When the reaction [I]* + HfCl4 → Cl* + [I]HfCl3* at a full inhibitor layer of iodoethane (bound by EtI → C2H4* + I* + ½ H2; 2.7 per nm²), less one molecule per cell, on bare W(110) surface (supercell area of 1.48 nm²) is calculated with r2SCAN+rVV10 (remark: not checked against measurements; the reference layer relaxed to a lower form), the apparent barrier (transition state vs. separated reactants) is -1.52 eV, the activation energy E$_{a}$ referenced to the adsorbed state is 0.49 eV, the reaction energy with the products still adsorbed, referenced to the separated reactants is -2.31 eV and the reaction energy from the separated reactants to the separated products is 1.29 eV.